Calculated properties

Task: estimate the the study of a defect (r²SCAN, against HSE06's band edges) result for a Bi-for-Te substitution in V2Te2O9 in No. 43.
Answer: energy of formation of the defect with the Fermi energy at the gap centre, in the growth limit that favours it 1.36 eV